Simulation summary

compound & symmetry & system & functional & result \\
\hline
monoclinic Mg3RbKGeP4 & P2 & -1.2% strain applied along the [001] axis & HSE06 hybrid DFT & minimum optical phonon frequency ω_min at the Γ point (imaginary modes negative) 50.45 cm-1 \\
cubic Y3MgN & Pm-3m & ε_biax = +3% in the (001) plane & HSE06 hybrid DFT & minimum optical phonon frequency ω_min at the Γ point (imaginary modes negative) 114.0 cm-1 \\
trigonal Sn2AuNi2 & P3m1 & P = 3 GPa & r2SCAN meta-GGA & minimum optical phonon frequency ω_min at the Γ point (imaginary modes negative) 67.61 cm-1 \\
rhombohedral Al2CO & R-3m & P = 6 GPa & DFT (PBEsol) & minimum optical phonon frequency ω_min at the Γ point (imaginary modes negative) 147.9 cm-1; average lattice thermal conductivity at 300 K 21.18 W m⁻¹ K⁻¹; lattice thermal conductivity perpendicular to the c axis at 300 K 22.20 W m⁻¹ K⁻¹; directionally averaged lattice thermal conductivity at 300 K without isotope scattering 21.20 W m⁻¹ K⁻¹ \\
HfAlSi & P3212 & - & N12 & minimum optical phonon frequency ω_min at the Γ point (imaginary modes negative) 75.36 cm-1 \\
rhombohedral AlIn2Sc2N5 & R-3m & - & r2SCAN meta-GGA & minimum optical phonon frequency ω_min at the Γ point (imaginary modes negative) 96.36 cm-1 \\
trigonal In2Se & P-3m1 & -1.5% (11-20) biaxial strain, out-of-plane dimension fixed & MACE-MPA-0 (machine-learned potential) & minimum optical phonon frequency ω_min at the Γ point (imaginary modes negative) 66.79 cm-1 \\
SrHgIn2Ge & I4mm & -2.4% biaxial strain in the (110) plane & PET-MAD-S 1.6 (machine-learned potential) & minimum optical phonon frequency ω_min at the Γ point (imaginary modes negative) 30.62 cm-1 \\